Computed values

With PBEsol, we obtain for interstitial B at the (111) twin boundary in MnP-type NiSi (0.88 solute atoms per nm²) (remark: not checked against measurements) a segregation energy at the most favourable site relative to the corresponding bulk NiSi site, negative if bound of -1.73 eV.